strained hBN (ε = (−0.5%, 0%)) containing the substitutional defects C_B at (1,2), C_N at (0,1), O_N at (0,2) and Be_B at (1,1) / ΔSCF with r2SCAN / E(triplet) − E(ground state): 2.93 eV